First-principles data

crystal	symmetry	system	functional	remark	result
diamond cubic Si	Fd3̄m	Zn_Si-C_Si complex, charge -1, Cs but nearly C3v symmetry	HSE06 at r2SCAN's lattice	-	mean bond length d_C–Si from the defect C to its 3 nearest Si atoms (64-atom host supercell, 1×1×1 k-mesh) 1.949 angstrom
hydroxylated α-quartz SiO₂(0001) (9.7 geminal silanols/nm²)	-	etch step (*O)2SiF2 + H2(g) → (*O)SiHF2 + *OH (H2 breaking the Si-O back bond), 1.44 nm² cell	HSE06-D3(BJ)//r2SCAN+rVV10 with a ωB97M-V cluster correction	r2SCAN+rVV10 missed its lab check on barriers; a higher saddle may lie on the way; a lower path may exist	ΔE‡ relative to the adsorbed reactants 2.65 eV; transition-state energy relative to the separated reactants 2.56 eV; backward activation energy E_a,b 1.56 eV
O_Ni in the outermost plane of δ-Ni₂Si(100) (Ni termination)	-	axes b < a < c, O relaxes off the site	rev-vdW-DF2	this method missed its lab check on pure metals; the clean slab may be magnetic	substitution energy with O referenced to gas-phase H₂O minus H₂ and Ni to ferromagnetic bulk Ni 0.36 eV
Pca2₁ HfO₂ with Gd on 12.5% and Nb on 12.5% of the cation sites	-	stress-free, one quasi-random Hf24Gd4Nb4O64 cell, single domain, axis 1 the long one and 3 along the polarization as counted from fluorite	r2SCAN+rVV10	not checked against measurements	elastic stiffness constant C11 343 GPa; elastic stiffness constant C22 382 GPa; elastic stiffness constant C33 360 GPa; elastic stiffness constant C23 123 GPa; elastic stiffness constant C13 100 GPa; elastic stiffness constant C12 134 GPa
elementary step Ni(CO)* → Ni* + CO* on the Al/Ni-terminated NiAl(110) slab	-	-	harmonic transition-state theory on rev-vdW-DF2	this method missed its lab check on barriers	base-10 logarithm of the forward reaction rate constant in s⁻¹ at 200 °C 5.1; base-10 logarithm of the forward reaction rate constant in s⁻¹ at 300 °C 6.3; base-10 logarithm of the forward reaction rate constant in s⁻¹ at 400 °C 7.2; common logarithm of the rate constant of the back reaction in s⁻¹ per site, at 300 °C and unit coverages 10.5
gas-phase electron-impact dissociative ionization e + GeHF₂ → GeF₂⁺ + H + 2e	-	-	r2SCAN-D4//ωB97X-D3(BJ)	not checked against measurements	thermochemical threshold at 0 K 12.52 eV
GaMe3 adsorbed on Mo(110), with half a layer of O in threefold hollows (2×1)	-	coverage 0.89 per nm², intact	vdW-DF2	not checked against measurements; at best metastable, as a reacted form is lower in r2SCAN+rVV10	electronic adsorption energy ΔE_ads, exothermic negative -0.66 eV
InGaZnO₄ with an amorphous structure	-	H atom (neighbours In at 1.72 Å (which has 4 O), In at 2.12 Å (3 O); nearest O at 2.83 and 3.07 Å) at an O vacancy holding one H (charge -1; as H on metal; the missing O was bonded to 2 In and 1 Zn; nearest metals In at 1.9 Å, Zn at 2.2 Å, In at 2.2 Å, Ga at 3.3 Å and Ga at 3.6 Å)	LAK on r2SCAN geometries	such values missed their lab check, which had only other elements; a learned potential made the glass; it may ionize in a larger cell; metals trap two of the electrons, and in HSE06 such forms are almost never as stable as charge +1; includes a lasting rearrangement of the glass	C_Q (e²qQ/h) of ²H 0.082 MHz; asymmetry η_Q of the quadrupole coupling tensor 0.06
bare C54-phase TiSi₂(001)	-	reaction HfCp2Cl2 → Hf(C5H5)2Cl* + Cl* (HfCp2Cl2 = dichlorobis(cyclopentadienyl)hafnium), 1.57 nm² cell, gas at 10 Pa	transition-state theory on r2SCAN+rVV10	this method missed its lab check on sticking probabilities; the adsorbed molecule has a nearly broken bond; the product can fall back, so it assumes a further step that takes 1 s; the slab has a lower form; with estimated vibrations	log10 of the net turnover frequency in s⁻¹ at 150 °C, neglecting competing reactions -6.9; log10 of the net turnover frequency in s⁻¹ at 250 °C, neglecting competing reactions -5.6; log10 of the net turnover frequency in s⁻¹ at 350 °C, neglecting competing reactions -4.8; log10 of the net turnover frequency in s⁻¹ at 450 °C, neglecting competing reactions -4.2
HF-promoted Si–N hydrolysis of the silicon nitride model cluster Si(OH)₃-NH₂ in water	-	3 further explicit waters, etchant at 1 mol/L, associative path	PBE0-D3(BJ)/SMD//B3LYP-D4	this method missed its lab check; the change with temperature is unreliable; another path, with a much lower barrier, may be taken instead; ωB97M-V's Si-N barriers are far below those from measured etch rates	log10 of the Eyring rate constant per bond (s⁻¹) at 80 °C and 1 M etchant 9.0
HfF4(100)	-	reaction HfH2* + 2 F* → Hf vacancy + HfH2F2(g) at a top Hf atom (originally bonded to 6 F), 1.52 nm² cell	rev-vdW-DF2//r2SCAN+rVV10	not checked against measurements	etch product desorption energy 2.82 eV
thermal (plasma-free) ALD of Ru on Ru(0001), RuF₅ + B₂H₆ chemistry	-	doses: 10 Pa for 2 s then 100 Pa for 10 s, with 5 s purges	a mean-field microkinetic model on optB88-vdW//rev-vdW-DF2 (worse than guessing on published processes)	this model missed its lab check; self-limited growth	net areal density of Ru atoms added per cycle at 300 °C 10 atoms/nm²; net areal density of Ru atoms added per cycle at 400 °C 15 atoms/nm²